Simulation summary

With Stillinger-Weber (force field), we obtain for trigonal ordered HgS<sub>0.5</sub>Te<sub>0.5</sub> (space group P3m1, No. 156) (uniaxial [0001] strain of -2%) a lowest optical phonon at the zone centre (negative if imaginary) of 44.96 cm⁻¹.

With PET-MAD-S 1.6 (machine-learned potential), we obtain for orthorhombic WTaCN (space group Pmn2<sub>1</sub>, No. 31) a lowest optical phonon at the zone centre (negative if imaginary) of 140.0 cm⁻¹.

Calculations on a sheet of TaSnS4 (on the lattice of TaSnSe4) with PET-MAD-S 1.6 (machine-learned potential) yield a lowest optical phonon at the zone centre (negative if imaginary) of -67.44 cm⁻¹.

With DFT (r2SCAN), we obtain for tetragonal SrO<sub>2</sub> (space group I4/mmm, No. 139) a lowest optical phonon at the zone centre (negative if imaginary) of 113.4 cm⁻¹.

With PET-OMat-S (machine-learned potential), we obtain for monoclinic Ta<sub>2</sub>SnMnO<sub>8</sub> (space group C2/m, No. 12) a lowest optical phonon at the zone centre (negative if imaginary) of 84.45 cm⁻¹.

With PET-OMat-S (machine-learned potential), we obtain for rhombohedral AuSbS<sub>2</sub> (space group R-3m, No. 166) a lowest optical phonon at the zone centre (negative if imaginary) of 54.77 cm⁻¹.

Calculations on monoclinic AlGaS<sub>3</sub> (space group Cm, No. 8) with SevenNet-0+D3(BJ) (machine-learned potential) yield a lowest optical phonon at the zone centre (negative if imaginary) of 72.96 cm⁻¹.

With SevenNet-0 (machine-learned potential), we obtain for monoclinic W<sub>3</sub>ZrHf<sub>4</sub>C<sub>8</sub> (space group Cm, No. 8) a lowest optical phonon at the zone centre (negative if imaginary) of 35.74 cm⁻¹.

With DFT (r2SCAN), we obtain for orthorhombic ordered Si<sub>0.5</sub>Ge<sub>0.5</sub> (space group Pmm2, No. 25) a lowest optical phonon at the zone centre (negative if imaginary) of 77.40 cm⁻¹.

Calculations on In4Te2SeS (space group P3m1) with PBE+D3(BJ) yield a lowest optical phonon at the zone centre (negative if imaginary) of 21.04 cm⁻¹.

Calculations on monoclinic WZrGe<sub>2</sub>Si<sub>2</sub> (space group C2, No. 5) with PET-OMat-S (machine-learned potential) yield a lowest optical phonon at the zone centre (negative if imaginary) of 102.4 cm⁻¹.

Calculations on cubic SiO<sub>2</sub> (space group Fd-3m, No. 227) (uniaxial [111] strain of +1.2%) with PET-OMAD-S+D3(BJ) (machine-learned potential) yield a lowest optical phonon at the zone centre (negative if imaginary) of -99.63 cm⁻¹.